{"compound": "wurtzite-derived Mg2SbN3", "method": "r²SCAN+SOC", "remark": "doubtful: it includes the strain energy of another functional's geometry", "E_f [eV atom⁻¹]": -0.52}